[HSE06 ΔSCF on r²SCAN+rVV10 geometries] Si(100)-(2×1):H,NH2 with one of each on every dimer and all NH2 along the same edge of the row, surface Si atom (bonded to H and Si, and to 2 O of the adsorbate; 0.8 Å below the adsorbate-free surface's top heavy atom) beside reacted RuO4 (split into ORu (on Si) and 3 × O (on Si)), surface coverage 0.85 nm⁻² (remark: its lab check passed, but had no case like this; other products may be lower): EB(Si 2p3/2) (adsorbate-free surface E_vac = 0, calibrated to one experimental line) = 105.03 eV, Si 2p3/2 chemical shift referenced to the substrate's own Si 2p3/2 line = 1.67 eV
[HSE06 on r²SCAN geometries] In-Ga-Zn oxide (amorphous, 1:4:1 metal atomic ratio), In atom (bonded to 5 O; 2.84 Å from the defect) at interstitial H (charge -1; as H on metal; nearest metals In at 1.8 Å, Ga at 2.2 Å, Ga at 2.5 Å, Ga at 2.7 Å and In at 2.8 Å) (remark: such values missed their lab check, which had only other elements; a learned potential made the glass; usually not the lowest form at this charge; includes a lasting rearrangement of the glass): quadrupole coupling constant C_Q of ¹¹⁵In = -199 MHz
[PBEsol on r²SCAN geometries] substitutional In on the Nb site in amorphous NbN, unweighted average over sites (remark: not checked against measurements; a learned potential made the glass; some hops differ from the host atom's; some hops end in hardly any well; sites were chosen for an easy hop of the host's atom): vacancy-hop activation energy relative to Nb self-diffusion (migration barrier difference minus binding energy) = -1.58 eV
[HSE06 on r²SCAN geometries] amorphous gallium zinc oxide with an atomic Ga:Zn ratio of 1:1, O atom (bonded to 2 Ga and 1 Zn at 1.84 to 1.98 Å), undefected host, quenched structure no. 3 (remark: such values missed their lab check; a learned potential made the glass): C_Q(¹⁷O) = 4.57 MHz
[ωB97M-V/C-PCM//B3LYP-D4] aqueous cleavage of the Si-O bond of Si(OSi(OH)3)F2-OSi(OH)3 (a cluster model of SiO2) by HF2⁻, microsolvated by 3 extra waters, 1 mol/L etchant, associative route, not the most favorable path found (remark: this method missed its lab check; rough, as a constrained structure stands in for a saddle): Gibbs free energy barrier at 25 °C (largest rise from the reactants or any preceding minimum) = 30.8 kJ/mol
[r²SCAN+rVV10 on rev-vdW-DF2 geometries] uncoated GaN(10-10) substrate, ordered monolayer of the phosphonic acid C11H25O3P (R-PO(OH)2 → RPO3H* + H*, R = undecyl, H* on a surface anion), grafting density 2.43 molecules/nm², 2 per simulation cell (remark: not checked against measurements; protons moved, so the layer isn't quite the equation's product): SAM formation energy per molecule vs the unfunctionalized surface and gas-phase precursor (negative if exothermic) = -6.27 eV
[r2SCAN] Mo3Si (Pm-3n, no. 223), vacancy-mediated Hf diffusion, on the Mo sublattice, in a pair with one Mo vacancy: hafnium Bader net charge in the minimum-energy state = 1.43 e, μ(Hf) in the lowest-energy state = 0 μ_B, defect-induced volume change upon relaxation, lowest-energy state = -1.4 Å^3, shortest Hf–Si interatomic distance in the most stable configuration = 2.69 Å, shortest Hf–Mo interatomic distance in the most stable configuration = 2.71 Å
[r²SCAN on HSE06 geometries] polar orthorhombic HfO2 (Pca21, no. 29), nearest-neighbor O(i)–Zr(Hf) pair, charge -1, spin 1/2, about C1 symmetry, nucleus: Zr with 8 O at 2.05 to 2.32 Å, part of the defect, 4.3 Å from the atom with the most spin (remark: this charge is never the stable one; the electron may be partly the host's own; the isotropic part lacks core polarization; in a test radical the isotropic part was over 25% off the all-electron value): b(⁹¹Zr) (axial hf coupling, A∥ = a + 2b) = -4.84 MHz
[HSE06 on r²SCAN+rVV10 geometries] ZrO2 in the tetragonal P42/nmc phase with 3.12% calcium and 3.12% tungsten substitution on the cation sublattice, zero pressure, one Zr30CaWO64 SQS (remark: not checked against measurements): E_HOMO − E_HOMO(polar Pca2_1 phase), anion-aligned = -0.16 eV, CBO with respect to the polar Pca21 phase, aligned at the anions = 0.24 eV
[HSE06] diamond (C), Ag(C) center, charge -2, spin 1/2, about Cs symmetry, nucleus: C with 4 C at 1.52 to 1.55 Å, 2.32 Å from the atom with the most spin, mean of 2 alike: A(¹³C) principal value (smallest in magnitude) = 30.4 MHz, principal ¹³C hyperfine coupling constant of intermediate magnitude = 30.5 MHz, principal ¹³C hyperfine coupling constant of largest magnitude = 40.2 MHz, part of the ¹³C hyperfine constant a_iso due to core-electron spin polarization = -2.75 MHz
[r²SCAN+rVV10//rev-vdW-DF2] reaction MoH2Cp2* → MoH2(cyclo[CCHCHCHCH])(Cp)* + H* on Mo(321) precovered with 1.8 (Cp) per nm², surface cell area 1.67 nm² (remark: the same calculation in rev-vdW-DF2 missed its lab check on clean surfaces' barriers): transition-state energy relative to that on the clean surface, both referenced to the gas phase = 1.37 eV
[DD-PBE0 on r²SCAN geometries] single interstitial Ni atom in a-La2Hf2O7, in charge state +1, EF = (E_VBM + E_CBM)/2, averaged over the most favourable site per cell (remark: not checked against measurements; a learned potential made the glass): formation energy with μ_Ni set to the energy of an isolated Ni atom = -3.08 eV
[r²SCAN+rVV10] bare InP(110) following iodine adsorption, 4.1 × 10¹⁴ cm⁻² I added, removal of one surface atom as PI3(g), 1.47 nm² surface cell (remark: not checked against measurements; a rebuilt layer, which a real surface needn't reach; an upper bound): energy required for removal at the least strongly held site found, any ligands being taken from the surface = 6.89 eV
[HSE06] Ga3AlP4 (P-43m), Y on Al's site, an ordered alloy, with the pure elements as reservoirs (remark: a hybrid suits this metal reservoir poorly; not checked against measurements): formation energy with the Fermi level at midgap = 0.33 eV, favored charge state for the Fermi level at the gap center = 0.00 e, defect formation energy at the valence band maximum (q = 0) = 0.33 eV
[PBEsol on r²SCAN geometries] an extra Co atom in amorphous Ga2O3, charge +2, Fermi level at mid-gap, mean over cells' lowest sites (remark: not checked against measurements; a learned potential made the glass; this method may prefer other sites): insertion energy relative to bulk Co = -0.75 eV, formation energy with μ_Co set to the energy of an isolated Co atom = -6.57 eV
[r²SCAN+rVV10] ZnF2(110), reaction Zn* + 2 F* + Hdmae(g) → Zn vacancy + ZnF(dmae)(g) + HF(g) (dmae = 2-dimethylaminoethoxide) at a top Zn atom (originally bonded to 5 F), 1.65 nm² cell (remark: this method missed its lab check on which materials etch): energy of the overall reaction per atom removed = 3.67 eV
[HISS] an O vacancy with added 2 H near the interface of HfO2/SiO2 on Si(001) (model 2), 0.0 Å into the Si from interface 1, the upper (001) face of Si against SiO2 (remark: one site in one model; one charge is only metastable; the same calculation in HSE06 missed its lab check): Fermi energy relative to the Si VBM at which charge states +2 and 0 are equally stable = -0.28 eV, Fermi energy relative to the Si VBM at which charge states +1 and 0 are equally stable = -1.19 eV
[PBEsol] Zn-Ti co-doped h-BN-like AlN (16.7% Zn, 16.7% Ti of cation sites), constrained to be planar, +3% biaxial strain relative to the wurtzite phase's (0001) plane, one Al32Zn8Ti8N48 SQS cell (remark: not checked against measurements): energy above the wurtzite film = 114.8 meV per formula unit
[r2SCAN] c-BAs, Fe(i) center, net charge: +1, number of unpaired electrons: 3 (remark: rough, as its electronic state depends on the k-points): Fe-B bond length (3 nearest B atoms) = 2.11 Å, stretching force constant between iron and each of its 3 nearest boron atoms = 4.2 eV/Å², distance between Fe and its 4th closest B neighbour = 2.15 Å, spring constant along the line from iron to the 4th closest boron atom = 5.0 eV/Å², Fe-As bond length (3 nearest As atoms) = 2.46 Å, stretching force constant between iron and each of its 3 nearest arsenic atoms = 4.3 eV/Å²
[PBEsol on HSE06 geometries] HfSiO4 (I41/amd), Ni on Hf's site, charge -2, spin 1, about C2v symmetry, nucleus: Hf with 8 O at 2.06 to 2.31 Å, 3.43 Å from the atom with the most spin, mean of 2 alike (remark: hardly checked against measurements for such a metal; the isotropic part lacks core polarization): isotropic hyperfine coupling constant of ¹⁷⁷Hf = -1.64 MHz, ¹⁷⁷Hf anisotropic hyperfine parameter b (A∥ = a + 2b) = 0.13 MHz
[rev-vdW-DF2] bare (101)-oriented anatase TiO2 substrate, ordered monolayer of the carboxylic acid C7HF5O2 (R-COOH → RCOO* + H*, R = pentafluorophenyl, H* on a surface anion) (remark: not checked against measurements; a small difference, which magnifies errors): ΔE_rxn per additional molecule for a coverage change from 2.07 to 2.58 nm⁻² (exothermic if negative) = -2.1 eV, ΔE_rxn per additional molecule for a coverage change from 2.58 to 3.45 nm⁻² (exothermic if negative) = -1.7 eV
[RPBE//rev-vdW-DF2] reaction Ti(N(CH3)2)3(Cp)* → Ti(N(CH3)2)2(Cp)* + N(CH3)2* on N/Ti-terminated TiN(100) (remark: this method puts whole depositions too far uphill): ΔrE for separately adsorbed species = -1.45 eV
[ωB97M-V//r²SCAN+rVV10] HfF4(-111), reaction Hf* + 4 F* + 2 Hacac(g) → Hf vacancy + HfF2(acac)2(g) + 2 HF(g) at a top Hf atom (originally bonded to 6 F), 1.78 nm² surface cell (remark: r2SCAN+rVV10 missed its lab check on which materials etch): energy of the overall reaction per atom removed = 2.19 eV
[PBEsol on HSE06 geometries] α-Al2O3 (R-3c, no. 167), nearest-neighbor Cu(i)–La(Al) pair, charge 0, spin 1/2, about C1 symmetry, nucleus: La with 9 O at 2.15 to 2.95 Å, part of the defect, 2.78 Å from the atom with the most spin (remark: hardly checked against measurements for such a metal; this charge is never the stable one; the isotropic part lacks core polarization): isotropic HFCC for lanthanum-139 = 146 MHz, axial component T of the ¹³⁹La A-tensor (A∥ = a_iso + 2T) = 17.3 MHz
[r²SCAN+rVV10//rev-vdW-DF2] reaction Co(iPr-amd)2(g) + Si2H6(g) → CoSi2(s) + 4 CH3CCH(g) + 2 CH3CN(g) + 9 H2(g) + N2(g), iPr-amd: N,N'-diisopropylacetamidinate (remark: this method missed its lab check, putting depositions too far uphill): electronic energy change of the reaction, ΔE = 12.57 eV, reaction free energy at 200 °C with each gas at 1 bar = 0.97 eV, reaction free energy at 300 °C with each gas at 1 bar = -1.03 eV, reaction free energy at 400 °C with each gas at 1 bar = -3.03 eV
[harmonic transition-state theory on rev-vdW-DF2] reaction Ti(N(CH3)2)4* → Ti(CH3NCH2)(N(CH3)2)3* + H* on Si-terminated C54-TiSi2(111) precovered with 8.8 Si per nm², surface cell area 1.82 nm² (remark: this method missed its lab check on clean surfaces' barriers; the search may have missed a lower arrangement of the layer; may be too fast, as any rise to the separated fragments isn't counted): log10(k1/s⁻¹), forward step, T = 200 °C = 2.2, log10(k1/s⁻¹), forward step, T = 300 °C = 4.1, log10(k1/s⁻¹), forward step, T = 400 °C = 5.4, reactive sticking coefficient at 300 °C (log10) = -2.6
[r²SCAN+rVV10] α-cristobalite SiO2(101) at a single-silanol coverage of 4.9 groups/nm², etch step (*NH)SiF2(CH3) + H2O(g) → *NH2 + SiF2(CH3)(OH)(g) (H2O breaking the last Si-N back bond), 1.63 nm² surface cell: slab HOMO energy vs. vacuum after reaction, with any gas-phase product removed = -7.45 eV, E_LUMO of the reacted slab (E_vac = 0, any gas product removed) = -1.41 eV, outward dipole difference per cell, μ_final − μ_initial, between the surfaces after and before the step, with any gaseous product desorbed = -0.18 e Å
[r²SCAN+rVV10//rev-vdW-DF2] adsorbed O atom on O-precovered Ir(211), precoverage 5.5 × 10¹⁴ cm⁻², surface cell area 1.09 nm² (remark: the same calculation in rev-vdW-DF2 missed its lab check on clean surfaces): formation energy with H2O(g) and H2(g) as reference states = 1.01 eV, E_ads − E_ads(clean surface), positive if weaker = 1.24 eV
[DD-PBE0 on HSE06 geometries] diamond-cubic Ge, nearest-neighbor N(Ge)–Ga(Ge) pair, at the measured lattice, charge -1, spin 1/2, about C3v symmetry, nucleus: N with 3 Ge at 2.08 Å and 1 Ga at 2.14 Å, part of the defect, 2.08 Å from the atom with the most spin (remark: the cell is far too small for this state; sensitive to the k-mesh): ¹⁴N isotropic hyperfine coupling constant = 114 MHz, axial part b of the ¹⁴N hyperfine interaction (A∥ = a_iso + 2b) = 0.85 MHz, CQ(¹⁴N) = -1.17 MHz, ∫(ρ↑ − ρ↓) dV over the atom's Voronoi cell = 0.058 electrons
[LAK on r²SCAN geometries] amorphous Ga2O3, Ga atom (bonded to 4 O; 3.29 Å from the defect) (the higher in coupling of 2 such) at interstitial H (charge -1; as H on metal; nearest metals Ga at 1.6 Å, Ga at 1.8 Å, Ga at 3.3 Å, Ga at 3.3 Å and Ga at 3.4 Å) (remark: such values missed their lab check; a learned potential made the glass; usually not the lowest form at this charge; the sign means little, as η is near 1): quadrupole interaction constant C_Q of the ⁷¹Ga nucleus = 26.9 MHz
[RPBE on r²SCAN geometries] ZrB2 (P6/mmm), Be migration by the vacancy mechanism, on Zr's site, paired with a vacancy of Zr (remark: not checked against measurements; may not be converged with the cell's size): binding energy of the solute–vacancy pair (positive values mean binding) = 0.14 eV
[r²SCAN+rVV10] otherwise H-terminated InN(0001), reaction H2O(g) + CH3* → OH* + CH4(g) (exchange with a surface group; the molecule's H atom bonds to the surface group's C atom, and the rest of the molecule stays on the surface) at a surface In atom, H on 3 of every 4 surface atoms, including a neighbouring In, 1.30 nm² slab cell (remark: not checked against measurements): energy barrier measured from the adsorbed state = 0.73 eV, ETS relative to separated reactants = -0.41 eV, Eb,rev referenced to the adsorbed products = 0.56 eV